DFT results

formula & case & functional & remark & d_min(Al–Ir), adsorbate Al to surface Ir [Å] & d_min(Al_ads-Al_surf) [Å] & d_min(C–Ir), adsorbate C to surface Ir [Å] & d_min(C–Al), adsorbate C to surface Al [Å] & d_min(H–Al), adsorbate H to surface Al [Å] & d_min(O–Al), adsorbate O to surface Al [Å] \\
\hline
Al(acac)(CH3)2 adsorbed on Al/Ir-terminated IrAl(110) & acac: acetylacetonate & rev-vdW-DF2 & a bond is so stretched that an adsorbate may be little more than its pieces & 2.56 & 2.76 & 2.18 & 2.37 & 1.97 & 1.85 \\